First-principles data

crystal, symmetry, case, method, remark, result
a shorted capacitor of polar (Pca21) Hf0.5Zr0.5O2 (001) between Ti-ended TiN(111) electrodes, -, "8 cation planes thick, ordered alloy, rock-salt TiN strained to fit the film, abrupt single-domain model, polarization counted from cubic fluorite, with La in place of all the outermost cations and 1/2 O removed for each outermost cation at its top interface, polarized toward the top interface", r2SCAN+rVV10, not checked against measurements; sensitive to spin, out-of-plane electric field in the film (negative if it opposes the polarization) 0.4 MV/cm
gallium mononitride, -, "Rh replacing Ga, charge -1, spin 3/2, about C3v symmetry, nucleus: Rh with 4 N at 2.13 Å, part of the defect and with the most spin", r2SCAN on HSE06 geometries, -, net spin on the atom (in its Voronoi cell) 2.018 electrons
pristine Re(0001) surface, -, "etch step CHF3(g) → CHF2 (on 3 Re) + F (on 1 Re) (CHF3 breaking its C-F bond), 1.05 nm² cell", r2SCAN+rVV10, -, F-C distance at the transition state (a bond that the reaction breaks) 2.23 Å; lower bound on the transition state's imaginary frequency 225 cm-1
corundum (aluminum(III) oxide), -, "Mg replacing Al neighboring Mg replacing Al, in its lowest form at each charge", DD-r2SCAN, the supercell may bias an open shell's anisotropy; not checked against measurements, "slope of the formation energy with tensile biaxial strain in the (001) plane (charge -1, Fermi level at the valence band top) -349 meV/%; slope of the formation energy with tensile strain under uniaxial stress along [100] (charge -1, Fermi level at the valence band top, minimum over orientations) -136 meV/%; slope of the formation energy with tensile strain under uniaxial stress along [100] (charge -1, Fermi level at the valence band top, maximum over orientations) -101 meV/%"
bare GaAs(110), -, "F atom (bonded to Ga of the surface) of reacted F2 (split into F (on As) and F (on Ga)), coverage 0.74 per nm²", r2SCAN ΔSCF on r2SCAN+rVV10 geometries, "its lab check passed, but had no case like this; other products may be lower", "core-level F 1s binding energy (from the vacuum level of the adsorbate-free surface, calibrated to one measured line) 688.15 eV"
cubic cobalt disilicide, "Fm-3m, #225", interstitial Sb atom, RPBE on r2SCAN geometries, "not checked against measurements; a lower, disordered structure isn't counted; it pushes an atom of Co off its site", solution energy (against bulk Sb) 3.56 eV
a bilayer of ZrSSe (S-Zr-Se from the bottom) on ZrSSe (Se-Zr-S from the bottom) in AcB CaB stacking, -, "sites lettered from the bottom, anions in capitals", LDA, not checked against measurements, interlayer spacing between the facing atomic planes 2.863 Å; electrostatic potential step (vacuum above minus below) -31.3 mV; interlayer shear mode of rigid layers 13.6 cm-1; interlayer breathing mode of rigid layers 36.3 cm-1; mean electrostatic potential at the upper layer's atoms minus the lower's -22.5 mV
hafnium zirconate, "P-1, #2", "Ba replacing Zr, an ordered alloy", r2SCAN with HSE06 band edges + a polaron self-interaction correction, a charge may not be stable, zero phonon line (electron capture at charge -1) 3.64 eV; relaxation energy (electron capture at charge -1) 1.34 eV; mean phonon energy (electron capture at charge -1) 67 meV; classical barrier to nonradiative capture (electron capture at charge -1) 0.99 eV; emission width at 300 K (electron capture at charge -1) 0.76 eV
gaseous NiCl2(NHMe2), -, name: dichloro(dimethylamine)nickel, binary-encounter-Bethe (BEB) theory on Hartree-Fock orbitals with an ωB97M-V threshold, not checked against measurements; its ionization threshold is unsure, total electron-impact ionization cross section at 10 eV 0.00760 Å²; total electron-impact ionization cross section at 12 eV 0.260 Å²
aqueous-phase reaction between CH₃C(O)OOH and SiF(OH)₂(GeH₃) forming CH₃COOH and SiF(OH)₂(OGeH₃), -, "undissociated molecules at 1 mol/L in pure water, no explicit solvent", LC-ωPBE-D3(BJ)/SMD//B3LYP-D4, checked against only a few measurements, Gibbs energy of reaction at 25 °C -469.0 kJ/mol
indium monophosphide, -, "missing P atom neighboring Be replacing In, charge 0, Cs symmetry, local vibrational mode: the 9th highest of 9, in a phonon gap", r2SCAN, -, "share of the mode's kinetic energy (on a P 2.17 Å from the defect's Be, the highest in share of 3 such) 0.32; share of the mode's kinetic energy (on a P 2.17 Å from the defect's Be, the 2nd highest in share of 3 such) 0.26; share of the mode's kinetic energy (on the defect's Be) 0.10; share of the mode's kinetic energy (on a P 2.17 Å from the defect's Be, the 3rd highest in share of 3 such) 0.03"
zinc-blende SiGe, -, "Ag replacing Si, an ordered alloy, charge +1, spin 1, about Cs symmetry, nucleus: Si with 4 Ge at 2.40 Å, 10.05 Å from the atom with the most spin, mean of 2 alike", PBEsol on HSE06 geometries, -, net spin on the atom (in its Voronoi cell) 0.017 electrons
(EtCp)Rh(CO)2 + HBr gas-phase protolysis to RhBr(CO)₂ + EtCpH, -, EtCpH: 1-ethylcyclopentadiene, transition-state theory with Eckart tunneling on ωB97M-V//ωB97X-D3(BJ), this method missed its lab check on rates, "log10 of the reaction probability per collision (100 °C, high-pressure limit) -16.0; log10 of the reaction probability per collision (200 °C, high-pressure limit) -13.6; log10 of the reaction probability per collision (300 °C, high-pressure limit) -12.0; log10 of the reaction probability per collision (400 °C, high-pressure limit) -10.8"
CH₃CHCHC* → CH₂CHCHC* + H* on Rh(100), -, -, r2SCAN+rVV10//rev-vdW-DF2, not checked against measurements, reaction energy (each species adsorbed separately) -0.30 eV
amorphous HfO2 with 6.7 F per nm², -, "surface Hf atom (bonded to 3 O and 3 F, and to Cl of the adsorbate; 2.7 Å below the adsorbate-free surface's top heavy atom) beside intact adsorbed TaCl5, coverage 0.84 per nm²", PBEsol ΔSCF on r2SCAN+rVV10 geometries, "its lab check passed, but had no case like this; one small patch, and a learned potential made the glass; the surface is metastable, as it has a lower form; less sure for a transition metal in a compound", core-level Hf 4f7/2 binding-energy shift (relative to the substrate's own line) 0.67 eV
4-atom zinc cluster on the (111) surface of silver, -, unreacted with the surface, r2SCAN+rVV10, this method missed its lab check, energy of the heaped or upright form less the flat-lying form 0.39 eV
Ru₇₂W₁₈C₁₀ (amorphous), -, melt-quenched, LDA on PBEsol geometries, one sample is partly crystalline; a learned potential made the glass, density of states at the Fermi level 0.84 states/(eV atom)
tetragonal zirconium(IV) silicate, "I4₁/amd, #141", "La replacing Zr neighboring F replacing O, charge 0, atom: O with 1 Si at 1.60 Å, 1 Zr at 2.17 Å and 1 La at 2.31 Å, 2.3 Å from the defect", r2SCAN, -, Bader charge of O (ground state) -1.49 e; change in the Bader charge of O (from the perfect crystal) -0.01 e
zinc-blende boron monoarsenide, -, "interstitial Ar atom, in the growth that favours it most, with chemical potentials relative to the elements of 0 eV for Ar", r2SCAN with HSE06 band edges, a lower state may be missing; not converged with the cell's size; not checked against measurements, formation energy with Fermi level at valence band top (charge 0) 11.29 eV; formation energy with Fermi level in mid gap 11.29 eV
CO on Al/Co-terminated CoAl(110) with 5.5 preadsorbed AlCl per nm², -, 0.91 nm² cell, r2SCAN+rVV10//rev-vdW-DF2, the same calculation in rev-vdW-DF2 missed its lab check on clean surfaces; the slab's lower magnetic state isn't used, adsorption energy (negative if bound) -2.51 eV; change in adsorption energy from the clean surface (positive if weaker) 0.01 eV
YAG (yttrium aluminium garnet), "Ia-3d, #230", "Ca replacing Y, in the growth that favours it most, with chemical potentials relative to the elements of -5.38 eV for Ca and -8.23 eV for Y", r2SCAN with HSE06 band edges, not checked against measurements, formation energy with Fermi level at valence band top (charge +1) 1.40 eV; formation energy with Fermi level at valence band top (charge -1) 2.74 eV; formation energy with Fermi level in mid gap -0.38 eV
Si, Fd-3m, "interstitial Mo at the perfect 60° dislocation, Burgers vector 1/2⟨110⟩, line along ⟨110⟩, glide plane (111), core structure: glide set, with a 5/7 ring and its core atoms paired along the line, one defect per 15.4 Å of line", HSE06 on r2SCAN geometries, not checked against measurements, "most stable charge state (at the core, Fermi level at mid-gap) 0.00 e; most stable charge state (in the bulk, Fermi level at mid-gap) 0.00 e; transition level above the bulk valence band (+1/0, at the core) 0.44 eV; transition level above the bulk valence band (+1/0, in the bulk) 0.31 eV"
the reaction AlHI* → AlI* + H* on Al-terminated D023-ZrAl3(110), -, -, rev-vdW-DF2, -, Al-H distance in the transition state (breaking bond) 3.25 Å; magnitude of the transition state's imaginary frequency (rigid slab) 265 cm-1; net Bader charge on the adsorbate in the transition state -0.95 e; zero-point correction to the forward barrier -0.05 eV
alpha-quartz silicon(IV) oxide, -, "missing O atom neighboring F replacing O, net spin 1 μB at charge 0 and 0 μB at charge -1, in a metastable form at charge -1", r2SCAN, such energies were too low in their lab check, vertical photoionization energy (electron release from charge -1) 2.66 eV; vertical emission energy if radiative (hole capture at charge -1) 3.95 eV